{"compound": "RuHCl6", "space_group": "C2/m", "method": "r2SCAN+rVV10", "mean spins with what they induce (Ru) [μB]": 3}
{"compound": "ZnMg6Sb", "space_group": "Amm2", "method": "r2SCAN meta-GGA", "quadrupole coupling size (Sb) [MHz]": 96.0, "highest NQR line (Sb) [MHz]": 26.9}